Computed values

Q: What does r2SCAN+U give for MgMn2(BO3)2 (R-3)?
A: The electric field gradient Vzz at Mg is -0.61 ×10²¹ V/m², the Mg-site field-gradient asymmetry parameter is 0.00, the absolute value of eQV_zz/h at the magnesium nucleus is 2.93 MHz, the highest nuclear quadrupole resonance frequency of magnesium is 0.880 MHz, the electric field gradient Vzz at Mn is 1.70 ×10²¹ V/m² and the Mn-site field-gradient asymmetry parameter is 0.00.

Task: estimate the r2SCAN result for YPd₂Sn (P2₁/m, no. 11).
Answer: ε2^inter(3 eV) 7.6 and ε2^inter(5 eV) 9.4

Q: What does r2SCAN+rVV10 give for Sr2MgPt (R3m)?
A: The average Bader volume of Sr is 35.3 Å^3, the average Bader volume of Mg is 13.9 Å^3 and the average Bader volume of Pt is 53.9 Å^3.

Task: estimate the r2SCAN result for Li₂NiH₆ (Fm3̄m, no. 225).
Answer: energy offset between the first and second valence bands 0.28 eV

Q: What does r2SCAN give for Sc₃TeSe (P2₁/m, no. 11)?
A: The rigidity modulus is 33.1 GPa, the elastic modulus is 86.0 GPa, the negative ratio of transverse to axial strain is 0.30, the mass density is 5.02 g/cm³, the bulk modulus (K) is 69.1 GPa and the elastic anisotropy (universal index) is 1.3.

Q: What does r2SCAN give for Yb₂IrIn₈ (P4/mmm, no. 123)?
A: The rigidity modulus is 37.0 GPa, the elastic modulus is 93.4 GPa, the negative ratio of transverse to axial strain is 0.26, the mass density is 9.39 g/cm³, the bulk modulus (K) is 65.0 GPa and the elastic anisotropy (universal index) is 0.11.

Q: What does r2SCAN give for Sc₂RuSn (P4/mmm, no. 123)?
A: The ε2^inter(0.5 eV) is 42, the ε2^inter(0.75 eV) is 27, the ε2^inter(1 eV) is 26, the ε2^inter(1.25 eV) is 36, the ε2^inter(1.5 eV) is 34 and the ε2^inter(2 eV) is 22.

Q: What does r2SCAN give for CuGaSnS₄ (I4̄, no. 82)?
A: The stiffness coefficient c11 is 64.2 GPa, the stiffness coefficient c12 is 30.0 GPa, the stiffness coefficient c13 is 36.9 GPa, the stiffness coefficient c33 is 71.0 GPa, the stiffness coefficient c44 is 37.0 GPa and the stiffness coefficient c66 is 34.5 GPa.

Task: estimate the r2SCAN result for Sc₂GaSn₃ (I4₁/amd, no. 141).
Answer: electronic density of states N(EF) with SO coupling 0.44 per eV per atom

Q: What does r2SCAN+rVV10 give for La₆Mg₂ON (Fm3̄m, no. 225)?
A: The stiffness coefficient c11 is 109 GPa, the stiffness coefficient c12 is 34.7 GPa and the stiffness coefficient c44 is 35.7 GPa.

Q: What does r2SCAN give for Ca8Cu2Au (Cm)?
A: The mean atoms-in-molecules (AIM) charge on Ca is 1.04 e, the mean atoms-in-molecules (AIM) charge on Cu is -2.75 e and the mean atoms-in-molecules (AIM) charge on Au is -2.86 e.

Task: estimate the r2SCAN+U+rVV10 result for TlVHCl6 (P1).
Answer: mean V spin magnetic moment including the spin polarization it induces 1 μB

Task: estimate the r2SCAN result for BaZn₂ (C2/c, no. 15).
Answer: stiffness coefficient c46 0.3 GPa

Task: estimate the r2SCAN result for Ba3Ag4Al2 (C2/m) (remark: metallic, and in good metals electrons carry most of the heat).
Answer: bulk-to-shear modulus ratio 2.98, P-wave velocity VP 2.94 km/s, shear sound velocity 1.41 km/s, average sound speed v_avg 1.59 km/s, Debye temperature θD 153 K and κL,min 0.34 W/mK

Task: estimate the r2SCAN result for Sc₃Ni₄Al₂ (C2/m, no. 12).
Answer: L* 78, a* value -1, color parameter b* 5 and chroma (C*ab) 6

Q: What does r2SCAN give for Ru2TiSn (P4/mmm)?
A: The L* is 78, the a* value is -2, the color parameter b* is -1 and the chroma (C*ab) is 2.

Q: What does r2SCAN give for CuInHfTe2S (Cmcm)?
A: The mean atoms-in-molecules (AIM) charge on Cu is 0.30 e, the mean atoms-in-molecules (AIM) charge on In is 0.66 e, the mean atoms-in-molecules (AIM) charge on Hf is 1.93 e, the mean atoms-in-molecules (AIM) charge on Te is -0.86 e and the mean atoms-in-molecules (AIM) charge on S is -1.16 e.

Task: estimate the r2SCAN result for HfZr₂Mn₈Al (P3m1, no. 156).
Answer: first-neighbor distance r(Mn–Mn) 2.50 angstrom, dNN(Mn–Al) 2.87 angstrom, dNN(Hf–Mn) 2.91 angstrom and dNN(Zr–Mn) 2.94 angstrom

Q: What does r2SCAN+rVV10 give for NaYSn2Cl8 (P2/m)?
A: The electron band mass is 0.86 m_0.

Task: estimate the r2SCAN result for Y₂Cu₇In₃ (P2/m, no. 10).
Answer: reflection dip wavelength λ_dip 530 nm and dip reflectivity R_dip 43 %

Q: What does r2SCAN give for Ni3Co3Te8 (R-3m)?
A: The electronic density of states N(EF) with SO coupling is 0.42 per eV per atom.

Task: estimate the r2SCAN result for Ag₃In (I4/mmm, no. 139).
Answer: ε2^inter(3 eV) 5.6 and ε2^inter(5 eV) 3.3

Q: What does HSE06 give for Ni₃InAs (Pbcm, no. 57)?
A: The calculated electronic band gap is 0.00 eV.

Task: estimate the r2SCAN result for La₃Rh₃Ga₂ (Cmcm, no. 63).
Answer: dNN(Rh–Ga) 2.54 angstrom and dNN(La–Rh) 2.86 angstrom

Task: estimate the r2SCAN result for Ba₂CmTiO₆ (Fm3̄m, no. 225).
Answer: atomic volume 14.8 Å^3/atom

Task: estimate the r2SCAN result for LaYCo₄P₄ (P4/mmm, no. 123).
Answer: ε2^inter(0.5 eV) 53, ε2^inter(0.75 eV) 32, ε2^inter(1 eV) 21, ε2^inter(1.25 eV) 16, ε2^inter(1.5 eV) 15 and ε2^inter(2 eV) 13

Task: estimate the r2SCAN+rVV10 result for CsRb2GaBi2 (Ibam).
Answer: ΔHf -0.43 eV/atom

Task: estimate the r2SCAN+rVV10 result for TlPrP2S7 (P21/c).
Answer: effective hole mass parallel to b 1.1 m_0, effective mass of holes at an angle of 12° to [101̄] 1.4 m_0 and effective mass of holes at an angle of 16° to [101] 2.5 m_0

Q: What does r2SCAN give for Pd₁₆S₇ (I4̄3m, no. 217)?
A: The ε2^inter(3 eV) is 9.8 and the ε2^inter(5 eV) is 8.0.

Task: estimate the r2SCAN+rVV10 result for Eu2(C4O4)2(C2O4)·4H2O (P21/c).
Answer: Eu 5d orbital occupancy per atom 1.1, barycentre of the filled part of the Eu 5d band referenced to the valence band edge Ev -5.04 eV, Eu 4f orbital occupancy per atom 6.3, barycentre of the filled part of the Eu 4f band referenced to the valence band edge Ev -1.03 eV, H 1s orbital occupancy per atom 0.4 and barycentre of the filled part of the H 1s band referenced to the valence band edge Ev -7.78 eV

Task: estimate the r2SCAN+U shifted to the HSE06 gap result for Cu₂NiF₉ (C2, no. 5).
Answer: direct optical absorption onset E_onset at 1 μm⁻¹ 3.32 eV, calculated blueshift of the absorption onset from the bandgap 0.10 eV, direct optical absorption onset E_onset at 10 μm⁻¹ 3.52 eV, α at 589 nm (direct transitions only) 0.00 per μm and photovoltaic efficiency limit of a 0.5 μm film from direct optical transitions 2.1 %

Q: What does r2SCAN give for TiTa₁₄Nb (Cmmm, no. 65)?
A: The electronic density of states N(EF) with SO coupling is 1.31 per eV per atom and the cohesive energy including spin-orbit coupling is 7.25 eV/atom.